First-principles data

| compound | symmetry | method | calculated energy gap [eV] |
|---|---|---|---|
| HfFe5 | P2/m | DFT-HSE06 | 0.00 |